Computed values

hafnon (hafnium silicate), N_{O}-Hᵢ pair, charge 0, C1 symmetry, atom: the defect's H, with 1 N and 1 Hf as neighbours by DFT (r2SCAN) => ∠N–H–Hf 65 °, d(H···O) in N–H···O (nearest facing acceptor) 2.12 Å, donor–acceptor distance d(N···O) for the closest acceptor faced by N–H 3.11 Å, donor–hydrogen–acceptor angle for N–H and the nearest acceptor it faces (O) 162 °